First-principles data

ZrAuGa [F4̄3m] by DFT-HSE06 -> theoretical band gap 0.91 eV
CsRbV2As4 [F-43m] by PET-MAD-S 1.6 (machine-learned potential) -> formation energy -0.33 eV/atom
2H-ZnS, uniaxial strain ∥ [11̄00]: -4.5% by DFT (LDA) -> theoretical band gap 1.83 eV [experiment: unstrained ZnS (2H, P63mc): band gap 3.91 eV (2 K, gap at Gamma)]
CdAgPt₂In₂ [P4̄m2] by PET-OMAD-S (machine-learned potential) -> lowest optical phonon at the zone centre (negative if imaginary) 52.93 cm⁻¹
Ag₄TiSe₄ [I4̄2m] by PET-OMAD-S+D3(BJ) (machine-learned potential) -> volume 22.8 Å³/atom
V2Cr3 [I4/mmm], +1% biaxial strain in the (110) plane, other dimensions held by MACE-MPA-0 (machine-learned potential) (remark: without LO-TO splitting) -> highest zone-center phonon 303 cm-1
Li6S2Se [I4/mmm] by DFT-PBEsol (remark: doubtful) -> electron effective mass 0.39 m_e
MoNi₃Al₂ [P4/mmm] by PET-OMat-S (machine-learned potential) -> volume 12.4 Å³/atom
CaMgLa₂ [Pmm2] by HSEsol (remark: doubtful: it relaxed to a cell whose proportions differ from the given one's by over 8%) -> volume 33.7 Å³/atom
Cs₂ZrBr₅I [I4mm], -1.6% equibiaxial strain in (100) by DFT-r2SCAN (remark: without LO-TO splitting) -> highest zone-center phonon 226 cm-1
Al3GaO4 [P1], -1.2% uniaxial strain along [001] by GW (G₀W₀@HSE06) -> theoretical band gap 4.51 eV
V₂Pd [Fd3̄m] by DFT-r2SCAN (remark: doubtful) -> electron-phonon coupling constant λ 1.131, electrons' mean free path at 300 K 1.331 nm